Computed values

[r2SCAN+rVV10] single Cu adatom on Ru(0001) covered by one pseudomorphic Co layer (remark: not checked against measurements; a lower site may have been missed; the added element's arrangement is assumed): exchange diffusion barrier with a surface atom = 0.516 eV